First-principles data

## a-InGaZnO$_{4}$, O atom (bonded to 2 Ga and 1 Zn; 3.85 Å from the defect) at an O vacancy holding one H (charge -1; as H on metal; the missing O was bonded to 1 In, 1 Ga and 1 Zn; nearest metals Zn at 2.0 Å, In at 2.1 Å, Ga at 2.2 Å, Ga at 2.6 Å and Ga at 2.9 Å)
HSE06 on r2SCAN geometries results
remark: such values missed their lab check; a learned potential made the glass; it may ionize in a larger cell; metals trap two of the electrons, and in HSE06 such forms are almost never as stable as charge +1
¹⁷O QCC (C_Q): 5.43 MHz